DFT results

MoW2Nb (space group Pm, No. 6), +0.75% [100] uniaxial strain
functional: r²SCAN
volume: 16.3 Å³ per atom